Computed values

| Formula | Symmetry | Theory | Remark | Mixing energy relative to Li2CdGeS4 and Li2ZnGeS4 in the I-42m structure [meV atom⁻¹] |
|---|---|---|---|---|
| CdZnLi4Ge2S8 | No. 38 | HSE06 | doubtful: it includes the strain energy of another functional's geometry | 5.050 |